r²SCAN on r²SCAN+rVV10 geometries predicts that intact adsorbed SiH3(NEt2) on pristine molybdenum (110) substrate (surface coverage 0.89 nm⁻²) (remark: at best metastable, as a reacted form is lower) has a work function with the adsorbate of 3.81 eV.
r²SCAN on r²SCAN+rVV10 geometries gives intact adsorbed EtI on pristine cobalt (0001) substrate (surface coverage 1.19 nm⁻²) (remark: at best metastable, as a reacted form is lower) a work function with the adsorbate of 3.72 eV.